ScMgAu2Zn2 (P-3m1) / r²SCAN / energy of formation -0.55 eV/atom
C15H12O2 (P21) / r2SCAN+rVV10 / energy of formation -0.13 eV/atom